First-principles data

Within transition-state theory on HSE06-D3(BJ)//r2SCAN+rVV10, butanal adsorbed on amorphous HfO₂ surface bearing 6.7 OH groups per nm² (1.19 nm² cell, gas at 10 Pa) (remark: not checked against measurements; one patch of a glass that a learned potential made) is found to have a log10 of the equilibrium fractional coverage by the intact molecule, ignoring reactions (250 °C) of -2.6.
MoO2Cl2 adsorbed on a full inhibitor layer of methanesulfonic acid (bound by MeSO3H + OH* → CH3SO3* + H2O; 3.6 per nm²), less one molecule per cell, on amorphous Al₂O₃ surface bearing 7.2 OH groups per nm² (1.11 nm² cell, gas at 10 Pa) was studied in transition-state theory on HSE06-D3(BJ)//r2SCAN+rVV10 (remark: not checked against measurements; one patch of a glass that a learned potential made; the slab has a lower form; with estimated vibrations), where its log10 of the equilibrium fractional coverage by the intact molecule, ignoring reactions (400 °C) equals -3.4.
Within transition-state theory on optB88-vdW//r2SCAN+rVV10, HfCl4 adsorbed on a full inhibitor layer of butylamine (bound by BuNH2 → C4H10N* + ½ H2; 6.1 per nm²), less one molecule per cell, on clean W(110) surface (1.48 nm² cell, gas at 10 Pa) (remark: not checked against measurements; with estimated vibrations) is found to have a log10 of the equilibrium fractional coverage by the intact molecule, ignoring reactions (250 °C) of -8.1.
HfCl4 adsorbed on a full inhibitor layer of butanethiol (bound by BuSH → C4H9S* + ½ H2; 5.7 per nm²), less one molecule per cell, on clean Ru(0001) surface (1.57 nm² cell, gas at 10 Pa) was studied in transition-state theory on rev-vdW-DF2//r2SCAN+rVV10 (remark: not checked against measurements; with estimated vibrations), where its log10 of the equilibrium fractional coverage by the intact molecule, ignoring reactions (250 °C) equals -9.9.
Within transition-state theory on r2SCAN+rVV10, HfCl4 adsorbed on a full inhibitor layer of butylamine (bound by BuNH2 → C4H11N*; 1.7 per nm²) on amorphous Si₃N₄ with 4.3×10¹⁴ cm⁻² NH₂ and 4.3×10¹⁴ cm⁻² NH (1.16 nm² cell, gas at 10 Pa) (remark: not checked against measurements; one patch of a glass that a learned potential made; the slab has a lower form; with estimated vibrations) is found to have a log10 of the equilibrium fractional coverage by the intact molecule, ignoring reactions (250 °C) of 0.0.
Within transition-state theory on optB88-vdW//r2SCAN+rVV10, MoO2Br2 adsorbed on a full inhibitor layer of butanethiol (bound by BuSH → C4H9S* + ½ H2; 5.6 per nm²) on bare (100) face of TiN (1.78 nm² cell, gas at 10 Pa) (remark: not checked against measurements; the reference layer relaxed to a lower form; with estimated vibrations) is found to have a log10 of the equilibrium fractional coverage by the intact molecule, ignoring reactions (400 °C) of -10.4.
Within transition-state theory on optB88-vdW//r2SCAN+rVV10, H2 adsorbed on a full inhibitor layer of CF3COOH (bound by CF3COOH + OH* → C2O2F3* + H2O; 0.7 per nm²) on methyl-terminated amorphous SiO₂ with residual OH (2.8 Si-CH₃ and 1.4 OH per nm²), a model of SiOCH (1.45 nm² cell, gas at 10 Pa) (remark: r2SCAN+rVV10 missed its lab check on layers' densities and losses; one patch of a glass that a learned potential made; the slab may have a lower form) is found to have a log10 of the equilibrium fractional coverage by the intact molecule, ignoring reactions (250 °C) of -6.3.
Within transition-state theory on HSE06-D3(BJ)//r2SCAN+rVV10, tricarbonyl(trimethylenemethane)ruthenium adsorbed on a full inhibitor layer of pyridine (bound by pyridine + H* → C5H6N*; 1.4 per nm²), less one molecule per cell, on amorphous TiO₂ surface bearing 4.1 OH groups per nm² (1.46 nm² cell, gas at 10 Pa) (remark: not checked against measurements; one patch of a glass that a learned potential made; with estimated vibrations) is found to have a log10 of the equilibrium fractional coverage by the intact molecule, ignoring reactions (250 °C) of -7.0.
Within transition-state theory on r2SCAN+rVV10, (dimethylamino)trimethylsilane adsorbed on Cu(100), with half a layer of Cl in fourfold hollows (c(2×2)) (1.01 nm² cell, gas at 10 Pa) (remark: not checked against measurements) is found to have a log10 of the equilibrium fractional coverage by the intact molecule, ignoring reactions (250 °C) of -7.9.
Bis(cyclopentadienyl)dihydridomolybdenum adsorbed on a full inhibitor layer of acetic acid (bound by AcOH → C2H3O* + O* + ½ H2; 3.9 per nm²) on clean Mo(110) surface (1.54 nm² cell, gas at 10 Pa) was studied in transition-state theory on rev-vdW-DF2//r2SCAN+rVV10 (remark: not checked against measurements; with estimated vibrations), where its log10 of the equilibrium fractional coverage by the intact molecule, ignoring reactions (250 °C) equals -13.0.
H2 adsorbed on a full inhibitor layer of butanal (bound by butanal + H* → C4H9O*; 3.0 per nm²) on hydroxylated monoclinic ZrO2(-111), with 4.5 bridging OH per nm² (1.33 nm² cell, gas at 10 Pa) was studied in transition-state theory on HSE06-D3(BJ)//r2SCAN+rVV10 (remark: r2SCAN+rVV10 missed its lab check on layers' densities and losses; the reference surface relaxed to a lower form), where its log10 of the equilibrium fractional coverage by the intact molecule, ignoring reactions (250 °C) equals -7.9.
Within transition-state theory on r2SCAN+rVV10, tetrakis(dimethylamido)hafnium adsorbed on a full inhibitor layer of aniline (bound by aniline + OH* → C6H6N* + H2O; 4.3 per nm²) on amorphous InGaZnO₄ surface bearing 6.9 OH groups per nm² (1.16 nm² cell, gas at 10 Pa) (remark: not checked against measurements; one patch of a glass that a learned potential made; the slab has a lower form; with estimated vibrations) is found to have a log10 of the equilibrium fractional coverage by the intact molecule, ignoring reactions (250 °C) of -7.9.